Calculated properties

r2SCAN+rVV10 predicts that the etch step F2(g) → F (on a further Si and a further Si) + F (on the site's own Si), with the surface's Si-Si parted (the first reaction of F2 near the Si-Si back bond of (*Si)2SiF2; once the site has reacted with 1 F2) on Si(100)-(2×1) slab fully F-capped at the dimers, one F per dimer atom (simulation cell with a 1.18 nm² cross-section parallel to the surface) (remark: the saddle may be that of another motion) has a F-F distance at the transition state, a bond that the reaction breaks of 1.41 angstrom and a lower bound on ν‡, the imaginary frequency at the saddle point of 58 cm^-1.